Calculations on Cu2GaAlO4 (P-3m1) with r²SCAN yield an electric field gradient (EFG) V_zz at copper nuclei of -7.69 ×10²¹ V/m², an electric field gradient asymmetry η at the copper nucleus of 0.00, a magnitude of the Cu quadrupole coupling constant of 40.9 MHz, a frequency of the uppermost Cu NQR line of 20.5 MHz, an electric field gradient (EFG) V_zz at gallium nuclei of 2.05 ×10²¹ V/m² and an electric field gradient asymmetry η at the gallium nucleus of 0.00. Calculations on DyZn5 (P6/mmm, #191) with r²SCAN yield a Dy 5d partial density of states at the Fermi level per eV per Dy atom of 0.82 and a Zn 3d partial density of states at the Fermi level per eV per Zn atom of 0.007. With r²SCAN, we obtain for TiMn2Co (F-43m, #216) an ε_2^inter(0.5 eV) of 16, an ε_2^inter(0.75 eV) of 40, an ε_2^inter(1 eV) of 44, an ε_2^inter(1.25 eV) of 39, an ε_2^inter(1.5 eV) of 34 and an ε_2^inter(2 eV) of 28. With r²SCAN, we obtain for Zr6AgAu (I4/mmm, #139) a R(450 nm) of 55 %, a R(550 nm) of 64 %, a R(633 nm) of 65 % and a R(650 nm) of 65 %. Calculations on YScNi2Zn (Imm2, #44) with r²SCAN yield a real part of the dielectric function at 633 nm of -1.9 and an imaginary part of the dielectric function at 633 nm of 18. Calculations on Ca2NiIr3 (R-3m, #166) with r²SCAN yield an average imaginary part of the interband relative permittivity (800–2500 nm) of 54. With r²SCAN, we obtain for Ba3SrRh2O9 (P-3m1, #164) an average volume of barium atoms by Bader partitioning of 22.8 Å3, an average volume of strontium atoms by Bader partitioning of 14.4 Å3, an average volume of rhodium atoms by Bader partitioning of 10.1 Å3 and an average volume of oxygen atoms by Bader partitioning of 12.9 Å3. Calculations on Sc2AsSe (R-3m, #166) with r²SCAN yield an elastic shear modulus of 58.6 GPa, an E-modulus of 144 GPa, a Poisson's coefficient ν of 0.23, a density of 4.94 g/cc, a bulk modulus of 87.8 GPa and an elastic anisotropy (universal index) of 0.45. Calculations on ScTiCoRh (P4mm) with r²SCAN yield a m(Sc) of -0.11 μ_B, a m(Ti) of -0.16 μ_B, a m(Co) of 1.43 μ_B and a m(Rh) of 0.13 μ_B. Calculations on Rb5TlI6 (C2/m, #12) with r2SCAN+rVV10 yield a mean net atomic charge of Rb from Bader analysis of 0.82 e, a mean net atomic charge of Tl from Bader analysis of 0.61 e and a mean net atomic charge of I from Bader analysis of -0.79 e. With r²SCAN, we obtain for YAgS2 (Imma, #74) a ΔE_f of -1.54 eV atom⁻¹. With HSE, we obtain for CaRuO3 (P6322, #182) a theoretical E_g (direct) of 0.94 eV.